compound & space group & system & method & remark & near-Fermi-level density of states (DOS, window half-width ≈ 0.4 eV) [states/eV per atom] \\
\hline
hexagonal Sc2AsSb & P63/mmc, no. 194 & - & r²SCAN & doubtful & 0.198 \\
triclinic Hf2Ti2N3 & P-1, no. 2 & neutral Ti_i defect, supercell size: 35 atoms & r2SCAN+SOC & - & 0.413 \\